Simulation summary

According to DFT (r2SCAN), Ca2Pt3Sn (R-3m) has a width of hyperbolic range of 0.00 eV and a mean interband ε2 from 800 to 2500 nm of 40.
At the DFT (r2SCAN) level, tetragonal Rh$_6$IrCu (#123) shows a width of hyperbolic range of 0.00 eV and a mean interband ε2 from 800 to 2500 nm of 116.
According to DFT (r2SCAN), orthorhombic Ti$_6$SiN$_4$ (#63) has a width of hyperbolic range of 0.00 eV and a mean interband ε2 from 800 to 2500 nm of 42.
According to DFT (r2SCAN), trigonal Ca$_2$CuZn$_6$ (#164) has a width of hyperbolic range of 0.00 eV and a mean interband ε2 from 800 to 2500 nm of 57.